Simulation summary

A surface Ru atom (bonded to H and 9 Ru, and to C of the adsorbate; 1.2 Å below the adsorbate-free surface's top heavy atom) beside intact adsorbed CH3 on Ru(0001) with one hcp-bound O atom per four top-layer Ru atoms (2×2 periodicity) (surface concentration Γ = 0.99 nm⁻²) was studied in r2SCAN+rVV10, where its Ru-H bond distance equals 2.00 Å, its minimum Ru–Ru bond length equals 2.58 Å, its Ru-Ru bond length (max) equals 2.72 Å and its distance from surface Ru to the bonded C atom of the adsorbate equals 2.33 Å.